* LiCs2Te3 (Cmcm): r2SCAN meta-GGA (remark: doubtful: it includes the strain energy of another functional's geometry) formation energy from the elements -0.91 eV per atom
* Ta2CN (Pmma): DFT (PBE) formation energy from the elements -0.78 eV per atom